First-principles data

PBE0-D3(BJ)/SMD//B3LYP-D4 predicts that the aqueous cleavage of the Si-Si bond of SiH(OSiH3)(SiH3)-SiH3 (a cluster model of silicon's native oxide) by water (3 further explicit waters, in pure water, associative path) (remark: this method missed its lab check) has a Gibbs energy barrier at 25 °C (largest rise from the reactants or any minimum reached first) of 105.7 kJ/mol and a log10 of the Eyring rate per bond in s⁻¹ (25 °C, in pure water) of -5.7.

LC-ωPBE-D3(BJ)/SMD//B3LYP-D4 gives the bond-cleaving attack of water, assisted by F⁻, on the Si–N bond of the Si3N4 cluster model Si(NHSiH₃)₂(OH)-NHSiH₃ in the aqueous phase (3 further explicit waters, etchant at 1 mol/L, associative path) (remark: this method missed its lab check; ωB97M-V's Si-N barriers are far below those from measured etch rates) a Gibbs energy barrier at 25 °C (largest rise from the reactants or any minimum reached first) of 89.6 kJ/mol and a log10 of the Eyring rate per bond in s⁻¹ (25 °C, 1 mol/L of etchant) of -2.9.

r2SCAN-D4/SMD//B3LYP-D4 gives the aqueous cleavage of the Si-N bond of SiF3-NH2 (a cluster model of silicon nitride) by water (3 further explicit waters, in pure water, associative path) (remark: this method missed its lab check; ωB97M-V's Si-N barriers are far below those from measured etch rates) a Gibbs energy barrier at 25 °C (largest rise from the reactants or any minimum reached first, even off the path) of 35.5 kJ/mol and a log10 of the Eyring rate per bond in s⁻¹ (25 °C, in pure water) of 6.6.

LC-ωPBE-D3(BJ)/SMD//B3LYP-D4 gives the aqueous cleavage of the Ga-N bond of [Ga(OH)3-NH2]⁻ (a cluster model of GaN in an alkali) by H2O2 (keeping its O-O bond) (3 further explicit waters, etchant at 1 mol/L, a path on which the metal first binds the new group) (remark: this method missed its lab check; the metal has fewer neighbors than in many solids, so may react far more easily than its film; the metal may hold too few waters; ωB97M-V's barriers on metals are below measured ones) a Gibbs energy barrier at 25 °C (largest rise from the reactants or any minimum reached first) of 29.2 kJ/mol and a log10 of the Eyring rate per bond in s⁻¹ (25 °C, 1 mol/L of etchant) of 7.7.

LC-ωPBE-D3(BJ)/SMD//B3LYP-D4 predicts that the reaction in water of the H₂PO₄⁻ anion with the silicon nitride model compound Si(NH₂)₂F-NHSiH₃ to break the Si–N bond (3 further explicit waters, etchant at 1 mol/L, associative path) (remark: this method missed its lab check; probably overstates the barrier, as another protonated group would leave first; rough, as its top isn't a saddle; ωB97M-V's Si-N barriers are far below those from measured etch rates) has a Gibbs energy barrier at 25 °C (largest rise from the reactants or any minimum reached first) of 55.4 kJ/mol and a log10 of the Eyring rate per bond in s⁻¹ (25 °C, 1 mol/L of etchant) of 3.1.

DLPNO-CCSD(T)/CBS//B3LYP-D4 plus ωB97M-V/SMD solvation predicts that Si–O bond cleavage by aqueous HF₂⁻ in the low-k organosilicate cluster model Si(CH₃)(OH)₂-OH (3 further explicit waters, etchant at 1 mol/L, an alternative to the lowest path found, associative path) (remark: this method missed its lab check) has a Gibbs energy barrier at 25 °C (largest rise from the reactants or any minimum reached first) of 67.9 kJ/mol.

LC-ωPBE-D3(BJ)/SMD//B3LYP-D4 gives the combined attack of HF and H₃O⁺ on Si(OH)₃-OH with Si–O bond breaking in aqueous medium (3 further explicit waters, etchant at 1 mol/L, its parts already together, an alternative to the lowest path found, associative path) (remark: this method missed its lab check) a Gibbs energy barrier at 25 °C (largest rise from the reactants or any minimum reached first) of 67.4 kJ/mol.

PBE0-D3(BJ)/SMD//B3LYP-D4 gives acid hydrolysis of the Si–N bond in SiH(NH₂)₂-NHSiH₃ (a cluster model of H-rich nitride or polysilazane) by H₃O⁺ in aqueous solution (3 further explicit waters, etchant at 1 mol/L, an alternative to the lowest path found, associative path) (remark: this method missed its lab check; ωB97M-V's Si-N barriers are far below those from measured etch rates) a Gibbs energy barrier at 25 °C (largest rise from the reactants or any minimum reached first) of 65.5 kJ/mol.

LC-ωPBE-D3(BJ)/SMD//B3LYP-D4 gives Si–O bond cleavage in SiH₃–OSiH₃ (HSQ cluster model) by HF in aqueous solution (3 further explicit waters, etchant at 1 mol/L, associative path) (remark: this method missed its lab check) a Gibbs energy barrier at 25 °C (largest rise from the reactants or any minimum reached first) of 52.1 kJ/mol and a log10 of the Eyring rate per bond in s⁻¹ (25 °C, 1 mol/L of etchant) of 3.7.

DLPNO-CCSD(T)/CBS//B3LYP-D4 plus ωB97M-V/SMD solvation predicts that Si–Si bond cleavage by water in the Si cluster model SiH₂F-SiH₃ in the aqueous phase (3 further explicit waters, in pure water, an alternative to the lowest path found, associative path) (remark: this method missed its lab check) has a Gibbs energy barrier at 25 °C (largest rise from the reactants or any minimum reached first) of 106.3 kJ/mol.

ωB97M-V/C-PCM//B3LYP-D4 gives Si-O bond cleavage in Si(OH)₃-OH by H₂F₃⁻ in aqueous solution (3 further explicit waters, etchant at 1 mol/L, an alternative to the lowest path found, associative path) (remark: this method missed its lab check) a Gibbs energy barrier at 25 °C (largest rise from the reactants or any minimum reached first) of 54.9 kJ/mol.

ωB97M-V/C-PCM//B3LYP-D4 gives the aqueous oxidation of the Si-H bond of Si(AsH2)(SiH3)(OH)-H (a cluster model of silicon with arsenic) by H2O2 (3 further explicit waters, etchant at 1 mol/L, multistep oxidation) (remark: this method missed its lab check) a Gibbs energy barrier at 25 °C (largest rise from the reactants or any minimum reached first) of 131.1 kJ/mol and a log10 of the Eyring rate per bond in s⁻¹ (25 °C, 1 mol/L of etchant) of -10.2.

PBE0-D3(BJ)/SMD//B3LYP-D4 gives H₃O⁺-assisted cleavage of the Ge–O bond by HF in water for the GeH₂(SiH₃)-OH cluster model of SiGe (3 further explicit waters, etchant at 1 mol/L, its parts already together, associative path) (remark: this method missed its lab check; rough, as its top isn't a saddle) a Gibbs energy barrier at 25 °C (largest rise from the reactants or any minimum reached first) of 30.0 kJ/mol and a log10 of the Eyring rate per bond in s⁻¹ (25 °C, 1 mol/L of preassociated etchant) of 7.5.

PBE0-D3(BJ)/SMD//B3LYP-D4 predicts that the Si-N bond-breaking reaction in wet etching of silicon nitride by aqueous HF plus H₃O⁺ (cluster model Si(NHSiH₃)(OH)₂-NHSiH₃) (3 further explicit waters, etchant at 1 mol/L, its parts already together, associative path) (remark: this method missed its lab check; rough, as its top isn't a saddle; ωB97M-V's Si-N barriers are far below those from measured etch rates) has a Gibbs energy barrier at 25 °C (largest rise from the reactants or any minimum reached first) of 34.0 kJ/mol and a log10 of the Eyring rate per bond in s⁻¹ (25 °C, 1 mol/L of preassociated etchant) of 6.8.

ωB97M-V/C-PCM//B3LYP-D4 predicts that the cleavage of the Si–Si bond in the Si cluster model Si(SiH₃)₂(OH)-SiH₃ by HCl in water (3 further explicit waters, etchant at 1 mol/L, its parts already together, direct path with no adduct) (remark: this method missed its lab check) has a Gibbs energy barrier at 25 °C (largest rise from the reactants or any minimum reached first) of 132.5 kJ/mol and a log10 of the Eyring rate per bond in s⁻¹ (25 °C, 1 mol/L of preassociated etchant) of -10.4.

PBE0-D3(BJ)/SMD//B3LYP-D4 predicts that the attack of water that breaks the Ge–Ge bond of the SiGe cluster model GeH(SiH₃)₂-GeH₃ in the aqueous phase (3 further explicit waters, in pure water, an alternative to the lowest path found, direct path with no adduct) (remark: this method missed its lab check; a structure keeps a stray imaginary mode; ωB97M-V's barriers for Ge and SiGe are far above those from measured etch rates) has a Gibbs energy barrier at 25 °C (largest rise from the reactants or any minimum reached first) of 194.3 kJ/mol.